Calculated properties

* TiAl3 (titanium trialuminide) [I4/mmm, #139], D0₂₂, uniaxial tension along [110], other stresses relaxed: GGA-PBEsol (remark: not checked against measurements) engineering tensile strain at peak stress 17.5 %
* AlP (aluminum monophosphide) [F-43m, #216], [110] tensile deformation with full transverse and shear relaxation: RPBE (remark: not checked against measurements) engineering tensile strain at peak stress 25 %
* PtAl2 (platinum dialuminide) [Fm-3m, #225], cubic fluorite phase, [221] tensile loading, zero lateral and shear stresses: RPBE (remark: not checked against measurements; in r2SCAN an instability sets in before the peak) engineering tensile strain at peak stress 27.5 %
* NiSi2 (nickel disilicide) [Fm-3m, #225], cubic fluorite phase, [110] tensile loading, zero lateral and shear stresses: r²SCAN (remark: not checked against measurements; in r2SCAN an instability sets in before the peak) engineering tensile strain at peak stress 22.5 %
* BaSnO3 (barium metastannate) [Pm-3m, #221], cubic perovskite, ideal tensile test along [111], cell free to relax under zero stress in the other components: RPBE (remark: not checked against measurements; in r2SCAN an instability sets in before the peak) engineering tensile strain at peak stress 30 %
* InAs [F-43m], in tension along [221], other stresses relaxed: GGA-PBEsol (remark: not checked against measurements) engineering tensile strain at peak stress 18.8 %
* AlN (aluminium nitride) [P63mc, #186], ordered substitutional alloy with Te occupying 1/8 of the N sites, wurtzite, charge-neutral Al8N7Te supercell, space group P3m1, uniaxial tension along [0001], other stress components relaxed: RPBE (remark: not checked against measurements; the structure may change to another form before the highest stress; earlier instabilities weren't tested) engineering tensile strain at peak stress 18.4 %, solute-induced relative change in the host's ideal strength in tension -42.9 %
* MgF2 (magnesium difluoride) [P42/mnm, #136], rutile-type structure, uniaxial tension along [110], other stresses relaxed: r²SCAN (remark: not checked against measurements; in r2SCAN an instability sets in before the peak) engineering tensile strain at peak stress 15 %
* WS2 (tungsten(IV) sulfide) [P63/mmc, #194], 2H phase, stretched in the [10-10] direction, transverse and shear stresses relaxed: r²SCAN+rVV10 (remark: not checked against measurements) engineering tensile strain at peak stress 25 %
* HfN (hafnium(III) nitride) [Fm-3m, #225], [111] tensile deformation with full transverse and shear relaxation: RPBE (remark: not checked against measurements; in r2SCAN an instability sets in before the peak) engineering tensile strain at peak stress 42.5 %
* NbN [Fm-3m], in tension along [221], other stresses relaxed: GGA-PBEsol (remark: not checked against measurements; in r2SCAN the structure is unstable, or nearly so, even before it's strained; the functionals may not fail in the same way; earlier instabilities weren't tested) engineering tensile strain at peak stress 32.5 %
* IrO2 (iridium(IV) oxide) [P42/mnm, #136], rutile-type structure, uniaxial tension along [110], other stresses relaxed: r²SCAN (remark: not checked against measurements; in r2SCAN an instability sets in before the peak) engineering tensile strain at peak stress 16.3 %
* Si2N2O (disilicon dinitride oxide) [Cmc21, #36], sinoite, cell setting a > b > c, stretched along [010] with the remaining stresses relaxed: GGA-PBEsol (remark: not checked against measurements) engineering tensile strain at peak stress 30 %
* PtCoO2 [R-3m], delafossite structure, in tension along [10-10], other stresses relaxed: r²SCAN (remark: not checked against measurements) engineering tensile strain at peak stress 20 %
* CuAl2 (copper dialuminide) [I4/mcm, #140], C16 phase, under uniaxial tensile stress along [110]: GGA-PBEsol (remark: not checked against measurements; the functionals may not fail in the same way; in r2SCAN an instability sets in before the peak) engineering tensile strain at peak stress 15 %